Computed values

Crystal, Space group, Method, Result
Sc12Ni5Ga, Immm, r2SCAN, ε2 at 0.5 eV excluding the intraband (Drude) term 53; ε2 at 0.75 eV excluding the intraband (Drude) term 41; ε2 at 1 eV excluding the intraband (Drude) term 44; ε2 at 1.25 eV excluding the intraband (Drude) term 31; ε2 at 1.5 eV excluding the intraband (Drude) term 26; ε2 at 2 eV excluding the intraband (Drude) term 18
Cu2AsTeSe2, Cmc21, r2SCAN, ε2 at 3 eV excluding the intraband (Drude) term 9.9; ε2 at 5 eV excluding the intraband (Drude) term 6.2
Pd8SnP2, C2/m, r2SCAN, ε2 at 3 eV excluding the intraband (Drude) term 9.2; ε2 at 5 eV excluding the intraband (Drude) term 6.7
Y6Si2SeS3, C2/m, r2SCAN, ε2 at 0.5 eV excluding the intraband (Drude) term 9.1; ε2 at 0.75 eV excluding the intraband (Drude) term 8.5; ε2 at 1 eV excluding the intraband (Drude) term 5.8; ε2 at 1.25 eV excluding the intraband (Drude) term 6.2; ε2 at 1.5 eV excluding the intraband (Drude) term 8.1; ε2 at 2 eV excluding the intraband (Drude) term 8.1
Zr3Ni, Pnma, r2SCAN, ε2 at 0.5 eV excluding the intraband (Drude) term 102; ε2 at 0.75 eV excluding the intraband (Drude) term 66; ε2 at 1 eV excluding the intraband (Drude) term 49; ε2 at 1.25 eV excluding the intraband (Drude) term 39; ε2 at 1.5 eV excluding the intraband (Drude) term 30; ε2 at 2 eV excluding the intraband (Drude) term 24
Zr5Ga, Cmmm, r2SCAN, ε2 at 3 eV excluding the intraband (Drude) term 17; ε2 at 5 eV excluding the intraband (Drude) term 8.1
Y4AuInO, Cmcm, r2SCAN, ε2 at 0.5 eV excluding the intraband (Drude) term 13; ε2 at 0.75 eV excluding the intraband (Drude) term 33; ε2 at 1 eV excluding the intraband (Drude) term 34; ε2 at 1.25 eV excluding the intraband (Drude) term 28; ε2 at 1.5 eV excluding the intraband (Drude) term 28; ε2 at 2 eV excluding the intraband (Drude) term 18
CrCo3Ni4, I4/mmm, r2SCAN, ε2 at 0.5 eV excluding the intraband (Drude) term 64; ε2 at 0.75 eV excluding the intraband (Drude) term 64; ε2 at 1 eV excluding the intraband (Drude) term 73; ε2 at 1.25 eV excluding the intraband (Drude) term 55; ε2 at 1.5 eV excluding the intraband (Drude) term 46; ε2 at 2 eV excluding the intraband (Drude) term 33
Mg2Zn2Al, P4/mbm, r2SCAN, ε2 at 0.5 eV excluding the intraband (Drude) term 68; ε2 at 0.75 eV excluding the intraband (Drude) term 37; ε2 at 1 eV excluding the intraband (Drude) term 55; ε2 at 1.25 eV excluding the intraband (Drude) term 60; ε2 at 1.5 eV excluding the intraband (Drude) term 27; ε2 at 2 eV excluding the intraband (Drude) term 14
BaMg4Pd, Pmma, r2SCAN, ε2 at 3 eV excluding the intraband (Drude) term 5.5; ε2 at 5 eV excluding the intraband (Drude) term 2.3
Au5In4Sn, I4/m, r2SCAN, ε2 at 0.5 eV excluding the intraband (Drude) term 106; ε2 at 0.75 eV excluding the intraband (Drude) term 49; ε2 at 1 eV excluding the intraband (Drude) term 28; ε2 at 1.25 eV excluding the intraband (Drude) term 24; ε2 at 1.5 eV excluding the intraband (Drude) term 31; ε2 at 2 eV excluding the intraband (Drude) term 19
SmRh2Si2, I4/mmm, r2SCAN, ε2 at 3 eV excluding the intraband (Drude) term 11; ε2 at 5 eV excluding the intraband (Drude) term 7.0
YPdCu, Cmcm, r2SCAN, ε2 at 0.5 eV excluding the intraband (Drude) term 85; ε2 at 0.75 eV excluding the intraband (Drude) term 49; ε2 at 1 eV excluding the intraband (Drude) term 32; ε2 at 1.25 eV excluding the intraband (Drude) term 22; ε2 at 1.5 eV excluding the intraband (Drude) term 17; ε2 at 2 eV excluding the intraband (Drude) term 12
BaZn2, C2/m, r2SCAN, ε2 at 3 eV excluding the intraband (Drude) term 11; ε2 at 5 eV excluding the intraband (Drude) term 3.2
ScZrAg, Cmcm, r2SCAN, ε2 at 3 eV excluding the intraband (Drude) term 13; ε2 at 5 eV excluding the intraband (Drude) term 5.7
Mo12Ge3Si, Pmmm, r2SCAN, ε2 at 3 eV excluding the intraband (Drude) term 24; ε2 at 5 eV excluding the intraband (Drude) term 11
Ca3Mg2Pd3, P63/mcm, r2SCAN, ε2 at 0.5 eV excluding the intraband (Drude) term 97; ε2 at 0.75 eV excluding the intraband (Drude) term 63; ε2 at 1 eV excluding the intraband (Drude) term 47; ε2 at 1.25 eV excluding the intraband (Drude) term 26; ε2 at 1.5 eV excluding the intraband (Drude) term 15; ε2 at 2 eV excluding the intraband (Drude) term 7.2
CaIr2As2, P4/nmm, r2SCAN, ε2 at 0.5 eV excluding the intraband (Drude) term 43; ε2 at 0.75 eV excluding the intraband (Drude) term 35; ε2 at 1 eV excluding the intraband (Drude) term 32; ε2 at 1.25 eV excluding the intraband (Drude) term 23; ε2 at 1.5 eV excluding the intraband (Drude) term 20; ε2 at 2 eV excluding the intraband (Drude) term 16
RhAg2Ga8, C2/m, r2SCAN, ε2 at 0.5 eV excluding the intraband (Drude) term 71; ε2 at 0.75 eV excluding the intraband (Drude) term 52; ε2 at 1 eV excluding the intraband (Drude) term 49; ε2 at 1.25 eV excluding the intraband (Drude) term 45; ε2 at 1.5 eV excluding the intraband (Drude) term 38; ε2 at 2 eV excluding the intraband (Drude) term 39
YMgAg4Al2, R-3m, r2SCAN, ε2 at 0.5 eV excluding the intraband (Drude) term 69; ε2 at 0.75 eV excluding the intraband (Drude) term 33; ε2 at 1 eV excluding the intraband (Drude) term 24; ε2 at 1.25 eV excluding the intraband (Drude) term 20; ε2 at 1.5 eV excluding the intraband (Drude) term 19; ε2 at 2 eV excluding the intraband (Drude) term 9.2
CaNb6Sn6, P6/mmm, r2SCAN, ε2 at 0.5 eV excluding the intraband (Drude) term 55; ε2 at 0.75 eV excluding the intraband (Drude) term 57; ε2 at 1 eV excluding the intraband (Drude) term 38; ε2 at 1.25 eV excluding the intraband (Drude) term 24; ε2 at 1.5 eV excluding the intraband (Drude) term 24; ε2 at 2 eV excluding the intraband (Drude) term 19
HfTaCr, Imma, r2SCAN, ε2 at 0.5 eV excluding the intraband (Drude) term 67; ε2 at 0.75 eV excluding the intraband (Drude) term 39; ε2 at 1 eV excluding the intraband (Drude) term 31; ε2 at 1.25 eV excluding the intraband (Drude) term 34; ε2 at 1.5 eV excluding the intraband (Drude) term 38; ε2 at 2 eV excluding the intraband (Drude) term 31
CuNi2O4, Fd-3m, r²SCAN+U, ε2 at 3 eV excluding the intraband (Drude) term 4.6; ε2 at 5 eV excluding the intraband (Drude) term 2.4
Ni6InSb, Pmm2, r2SCAN, ε2 at 3 eV excluding the intraband (Drude) term 7.9; ε2 at 5 eV excluding the intraband (Drude) term 8.1